{"formula": "4H-carborundum", "sg": "P63mc, hexagonal", "case": "Ti_Si-N_i associate, 4H polytype, charge +2, spin 1/2, on the quasi-cubic site of Si, about Cs symmetry, nucleus: Si with 4 C at 1.84 to 1.90 Å, 2.69 Å from the atom with the most spin, mean of 2 alike", "xc": "PBEsol on HSE06 geometries", "remark": "the isotropic part lacks core polarization", "isotropic hyperfine constant a(²⁹Si) [MHz]": -61.7, "²⁹Si anisotropic hyperfine parameter b (with A∥ = a + 2b) [MHz]": -13.1}